DFT results

HSE06 + spin-orbit coupling predicts that a CdTe/CdxMg1−xTe (x = 0.6875) heterostructure on CdTe(001) has a ΔEc (second layer relative to the first layer) of 0.274 eV, a ΔEv (first layer relative to the second layer) of 0.185 eV, a calculated Eg(first layer) of 1.266 eV and a calculated Eg(second layer) of 1.725 eV.